Simulation summary

Calculations on Nb2N3 (space group P-4m2) with r2SCAN+rVV10 yield a mass per unit volume of 7.40 g/cc, a cohesive energy of the solid of 6.78 eV/atom and a density of states at the Fermi energy of 0.23 per eV per atom. Calculations on CsCl-type RuSi with r2SCAN meta-GGA yield a mass per unit volume of 8.67 g/cc, a cohesive energy of the solid of 6.13 eV/atom and a density of states at the Fermi energy of 0.12 per eV per atom. Experimentally, it has a density of 8.5 g/cm³ (β, B2). With r2SCAN+U, we obtain for triclinic B2 Co1 Mg1 O5 (space group P-1) a mass per unit volume of 3.55 g/cc. Calculations on YCu3ScTc3O12 (space group R-3) with r2SCAN+U+rVV10 yield a mass per unit volume of 6.32 g/cc.